Calculated properties

Calculations on CeHf3O8 [P-1] with HSE06 yield a computed smallest direct gap of 4.08 eV, a computed E_gap with SO coupling of 3.97 eV, a density of 9.10 g cm⁻³ and a decomposition energy (negative if stable) of 53 meV per atom.

With r2SCAN+U, we obtain for MnMoO4 (manganese molybdate) [I41/a] a density of 5.19 g cm⁻³ and a decomposition energy (negative if stable) of 38 meV per atom. Measurements on MnMoO4 (α, C2/m) find a density of 4.05 g/cm³ (297 K, pycnometry).

Calculations on Sc4TaN5 [Immm] with the bands' velocities (r2SCAN, with PBEsol's spin-orbit correction) yield an unscreened plasma frequency (r2SCAN, spin-orbit corrected where applicable) of 4.48 eV.

Calculations on HgGaAlSiAs4 [I-4] with DD-r2SCANH with spin-orbit coupling yield a minimum direct energy gap less the fundamental gap with the dielectric-dependent hybrid DD-r²SCANH of 0.00 eV.

With phonons at Γ and the response to a field (r2SCAN), we obtain for AuGaTe2 [Ibam] (temperature: 600, bands: hse06, carriers: electrons, doping: 19) an εs (AMSET input) of 10.9 and an effective polar phonon frequency in energy units of 24 meV.

With a fit to the RPA's screening (on r2SCAN's bands), we obtain for Ag2CdGeTe4 [I-42m] an inverse screening length of 1.16 Å⁻¹.

With r²SCAN, we obtain for Cs4Sn2Br3Cl9 [Cm] a formation enthalpy of -1.68 eV atom⁻¹.

With r²SCAN, we obtain for As2Se3 (arsenic selenide) [Cmcm] a magnetic moment per atom of 0.00 μB per atom.

With r²SCAN, we obtain for Y2S3 (yttrium(III) sulfide) [Immm] a magnetic moment per atom of 0.00 μB per atom.

Calculations on BaAg [P63/mmc] with r2SCAN+rVV10 yield a density of 4.97 g cm⁻³ and an atomization energy per atom of 2.90 eV atom⁻¹. Experiment gives BaAg (FeB type, Pnma) a density of 5.68 g/cm³ (X-ray diffraction).

Calculations on MgAs2Se4 [C2/m] with r²SCAN yield a density of 4.46 g cm⁻³, a decomposition energy (negative if stable) of 26 meV per atom and an atomization energy per atom of 3.00 eV atom⁻¹.

Calculations on Ba2Mn3GaAs4 [C222] with r²SCAN yield a formation enthalpy of -0.86 eV atom⁻¹.